DFT results

Formula  System  Functional  Remark  Result
reaction NiCp2* → Ni(Cp)* + (Cp)* on Si-terminated NiSi2(111)  -  RPBE//rev-vdW-DF2  DFT didn't follow the whole path  E_a from the adsorbed reactant 0.68 eV; transition-state energy referenced to the vapour-phase reactant 0.57 eV
the reaction CH3CH2NHCH3* → CH3CHNHCH3* + H* on Ir(111)  -  rev-vdW-DF2  this method missed its lab check  E_a from the adsorbed reactant 0.70 eV; transition-state energy referenced to the vapour-phase reactant -0.87 eV
Al(CH3)I* → AlI* + CH3* on Al-terminated Al3Ti(110)  -  r2SCAN+rVV10//rev-vdW-DF2  the same calculation in rev-vdW-DF2 missed its lab check; the top lies below the separated reactants or products  E_a from the adsorbed reactant 0.47 eV
the reaction BC* → B* + C* on Al/Rh-terminated RhAl(110)  -  RPBE//rev-vdW-DF2  -  E_a from the adsorbed reactant 1.62 eV
CH2C* → CHC* + H* on Cu(111)  -  RPBE//rev-vdW-DF2  -  E_a from the adsorbed reactant 1.33 eV
the reaction CH3C(C)(CH2)NH2* → CH3C(CH2)NH2* + C* on Mo/N-terminated β-Mo2N(001)  -  rev-vdW-DF2  this method missed its lab check  E_a from the adsorbed reactant 0.74 eV
Cl loss from SiClI* to give SiI* and Cl* on the Si-terminated (10-11) facet of hexagonal-phase MoSi2  -  RPBE//rev-vdW-DF2  the surface itself rearranges  E_a from the adsorbed reactant 0.24 eV
CH3CH(CH3)OH* → CH3C(CH3)OH* + H* on Ru(0001)  -  optB88-vdW//rev-vdW-DF2  the same calculation in rev-vdW-DF2 missed its lab check  E_a from the adsorbed reactant 0.92 eV; transition-state energy referenced to the vapour-phase reactant -0.05 eV
MoO2F2* → MoO2F* + F* on Mo(321)  -  RPBE//rev-vdW-DF2  it probably has a faster way to split  E_a from the adsorbed reactant 0.20 eV; transition-state energy referenced to the vapour-phase reactant -3.17 eV
dissociation step CN(a) → C(a) + N(a) on Rh(111) with a pre-existing adlayer of 4.0 C atoms per nm²  1.01 nm² cell  optB88-vdW//rev-vdW-DF2  the same calculation in rev-vdW-DF2 missed its lab check on clean surfaces' barriers; the layer rearranges into a higher form than its reference, and a lower one may exist  E_a from the adsorbed reactant 1.91 eV
Me-amd ligand loss from AlH2(Me-amd)* to give AlH2* and Me-amd* on the (111) surface of nickel  Me-amd: N,N'-dimethylacetamidinate  rev-vdW-DF2  this method missed its lab check; a reactant or product has no intact minimum; further bonds break past the saddle  E_a from the adsorbed reactant 0.84 eV; transition-state energy referenced to the vapour-phase reactant -1.28 eV
SiI2OH* → SiIOH* + I* on the Si-terminated Mo3Si(110) surface  -  rev-vdW-DF2  this method missed its lab check  E_a from the adsorbed reactant 0.17 eV
fragmentation SiI2N(CH3)2(a) → N(CH3)2(a) + SiI2(a) on (210)-oriented TiSi with silicon termination (axis convention b < c < a)  -  optB88-vdW//rev-vdW-DF2  the same calculation in rev-vdW-DF2 missed its lab check; the barrier may be too low, as DFT didn't follow the whole path  E_a from the adsorbed reactant 1.46 eV
dissociation of adsorbed Co(C2H4) into Co* and C2H4* on Co(0001)  -  r2SCAN+rVV10//rev-vdW-DF2  the same calculation in rev-vdW-DF2 missed its lab check; the saddle has no imaginary mode on a rigid slab  E_a from the adsorbed reactant 0.30 eV
surface reaction NH2CH2CH2NH_ads → NH2CH2CH2N_ads + H_ads on NiAl(110), Al/Ni termination  -  rev-vdW-DF2  this method missed its lab check  E_a from the adsorbed reactant 0.97 eV
PH3* → PH2* + H* on Ru/Si-terminated RuSi(110) with the CsCl structure  -  rev-vdW-DF2  this method missed its lab check; the saddle is mainly another motion than the bond's breaking  E_a from the adsorbed reactant 0.28 eV; transition-state energy referenced to the vapour-phase reactant -1.19 eV
elementary step SiHCl* + * → SiCl* + H* on tetragonal WSi2(112) with Si termination  -  r2SCAN+rVV10//rev-vdW-DF2  the same calculation in rev-vdW-DF2 missed its lab check; the barrier may be too low, as DFT didn't follow the whole path  E_a from the adsorbed reactant 0.67 eV
the reaction CHOH* → HCO* + H* on Si-terminated CoSi2(111)  -  rev-vdW-DF2  this method missed its lab check  E_a from the adsorbed reactant 0.65 eV
the reaction CH2OH* → CHOH* + H* on Al/Ir-terminated IrAl(110)  -  RPBE//rev-vdW-DF2  -  E_a from the adsorbed reactant 0.68 eV
the reaction Ta(NH2)(HF)F* → Ta(NH2)F* + HF* on N-terminated ε-TaN(10-11)  -  optB88-vdW//rev-vdW-DF2  the same calculation in rev-vdW-DF2 missed its lab check; freeing the products takes more than this barrier; a reactant or product has no intact minimum  E_a from the adsorbed reactant 0.03 eV
the reaction Si3H8* → SiH3SiH2* + SiH3* on Si-terminated MnP-type RhSi(011) (axes b < a < c)  -  RPBE//rev-vdW-DF2  it probably has a faster way to split; only an estimate, as no saddle converged; the reactant is unbound in this method, so this means little  E_a from the adsorbed reactant 0.77 eV
reaction Ru(acac)2(CO)2* → Ru(acac)(CO)2* + acac* on Al-terminated RuAl(100)  acac: acetylacetonate  r2SCAN+rVV10//rev-vdW-DF2  the same calculation in rev-vdW-DF2 missed its lab check  E_a from the adsorbed reactant 0.52 eV; transition-state energy referenced to the vapour-phase reactant -3.37 eV
surface reaction SiIN(C(CH3)(NCH3))(CH3)(ads) → SiN(C(CH3)(NCH3))(CH3)(ads) + I(ads) on IrSi(011) with Si termination (lattice parameters b < a < c)  -  rev-vdW-DF2  this method missed its lab check  E_a from the adsorbed reactant 0.42 eV
surface reaction CNH2_ads → CNH_ads + H_ads on Al3Sc(111), Al/Sc termination  -  r2SCAN+rVV10//rev-vdW-DF2  the same calculation in rev-vdW-DF2 missed its lab check  E_a from the adsorbed reactant 1.22 eV